crystal & symmetry & system & theory & remark & result \\
\hline
AuNb$_{4}$ & Fmmm & - & PET-OMat-S (machine-learned potential) & - & atomic volume 18.1 A^3/atom \\
aluminum arsenate (AlAsO$_{4}$) & I4$_{1}$md & - & PBEsol & without LO-TO splitting & highest phonon wavenumber at q = 0 (without LO–TO splitting) 834 cm⁻¹ \\
In$_{3}$ScSe$_{6}$ & R3 & with the lattice vectors of ScIn$_{3}$S$_{6}$ & PBEsol & doubtful & one-third of the trace of the high-frequency dielectric tensor 11.75; zero-frequency electronic refractive index (directional average) 3.428 \\
V$_{2}$ZrN$_{3}$ & R32 & - & r2SCAN & - & electronic DOS in a window of about ±0.4 eV centered on the Fermi energy 0.457 states/eV per atom \\
TiSn2 & I4/mmm & - & r2SCAN+rVV10+SOC & - & atomic volume 20.7 A^3/atom \\
Cs$_{2}$SiH$_{6}$ & Fm-3m & - & LDA & - & low-frequency dielectric constant 6.1 \\
VZrBr$_{6}$ & P-31m & - & vdW-DF2 & - & atomic volume 32.8 A^3/atom \\
WVSe$_{2}$Te$_{2}$ & P3m1 & with the lattice vectors of TaWSe$_{2}$Te$_{2}$ & r2SCAN+rVV10 & - & electronic DOS in a window of about ±0.2 eV centered on the Fermi energy 0.121 states/eV per atom; spin polarisation in the vicinity of the Fermi level 73.97 %; largest single-site spin moment (m$_{max}$) 1.185 μB \\
LuBa$_{2}$O$_{3}$Cl & P4/nmm & - & PBEsol & - & bulk modulus B$_{0}$ 73 GPa \\
PbSrP & P4/nmm & - & r2SCAN & - & electronic DOS in a window of about ±0.2 eV centered on the Fermi energy 0.257 states/eV per atom \\
Hg$_{3}$Mg$_{2}$OTe$_{4}$ & R3m & - & MACE-MPA-0 (machine-learned potential) & without LO-TO splitting & highest phonon wavenumber at q = 0 (without LO–TO splitting) 417 cm⁻¹ \\
YZrIr2Ga & F222 & - & PBEsol & - & electronic DOS in a window of about ±0.4 eV centered on the Fermi energy 0.678 states/eV per atom; highest Γ-point phonon frequency of the simulation cell 267.8 cm⁻¹ \\
Mo$_{2}$HfTaP$_{4}$ & Amm2 & - & PBEsol & - & bulk modulus B$_{0}$ 204 GPa \\
OsRbF$_{6}$ & R-3 & with the lattice vectors of KOsF$_{6}$ & PBEsol & - & magnetization M 0.38 μB/atom \\
GaMn$_{2}$Si & P4/mmm & with the lattice vectors of Mn$_{2}$AlSi & LDA+SOC & - & electronic DOS in a window of about ±0.2 eV centered on the Fermi energy 1.080 states/eV per atom; largest single-site spin moment (m$_{max}$) 1.147 μB; largest single-atom μ$_{orb}$ (magnitude) 0.024 μB \\
In5AlP3As3 & P3m1 & - & HSE06 & - & atomic volume 26.1 A^3/atom \\